compound, system, method, remark, result
elementary step IrCl(CO)3* → IrCl(CO)2* + CO* over Ir(111) in the presence of 5.8 preadsorbed CH3 species per nm², in-plane cell area 1.03 nm², RPBE//rev-vdW-DF2, "an adsorbed state may be short-lived; the saddle has no imaginary mode on a rigid slab; the layer rearranges into a higher form than its reference, and a lower one may exist; the reactant is unbound in this method, so this means little", barrier height from the adsorbed reactant to the transition state 0.35 eV
reaction Co(tmeda)Cl2* → CoCl2* + tmeda* on Co/Si-terminated CoSi(100) precovered with 10.2 H per nm², "1.56 nm² cell, tmeda: tetramethylethylenediamine", RPBE//rev-vdW-DF2, "the barrier may be too high, as the path starts above the reactants' lowest state; only an estimate, as no saddle converged; the reactant is unbound in this method, so this means little; the top lies below the separated reactants or products", barrier height from the adsorbed reactant to the transition state -0.76 eV
the reaction SiH3N(CH3)2* → SiH2N(CH3)2* + H* on Si-terminated Mo3Si(110) precovered with 3.7 N(CH3)2 per nm², 1.35 nm² cell, RPBE//rev-vdW-DF2, "the layer rearranges into a higher form than its reference, and a lower one may exist; the search may have missed a lower arrangement of the layer", "barrier height from the adsorbed reactant to the transition state 0.17 eV; TS energy shift, covered minus clean surface, gas-referenced 0.95 eV"
reaction SiH2I2* → SiHI2* + H* on Ni-terminated δ-Ni2Si(100) (axes b < a < c) precovered with 2.9 PF3 per nm², in-plane cell area 1.05 nm², optB88-vdW//rev-vdW-DF2, "the same calculation in rev-vdW-DF2 missed its lab check on clean surfaces' barriers; the layer rearranges into a higher form than its reference, and a lower one may exist; a pose with a barely broken bond is lower; an adsorbate has partly split; an adsorbed state may be short-lived; it may split as it lands", barrier height from the adsorbed reactant to the transition state 0.13 eV